Computed values

crystal & symmetry & method & result & measured \\
\hline
Ge$_{3}$MoF$_{9}$ & Cc & HSE06 & computed minimum vertical gap between the valence and conduction bands 4.23 eV & - \\
Cu2ScInO4 & P-3m1 & HSE06 & computed minimum vertical gap between the valence and conduction bands 3.10 eV; computed SOC-corrected band gap 2.11 eV & - \\
ilmenite-type ZnGeO3 & R-3 & HSE06 & computed minimum vertical gap between the valence and conduction bands 4.61 eV; computed SOC-corrected band gap 4.42 eV & - \\
monoclinic bismuth oxide & - & GW (G0W0@r²SCAN) & computed minimum vertical gap between the valence and conduction bands 3.75 eV; Z factor at the valence band edge 0.76; renormalisation factor Z at the conduction-band minimum 0.81; computed SOC-corrected band gap 3.27 eV; computed lowest direct bandgap including spin-orbit interaction 3.41 eV & band gap 2.85 eV (α, monoclinic); Bi2O3 (β, tetragonal, P-421c): band gap 2.58 eV \\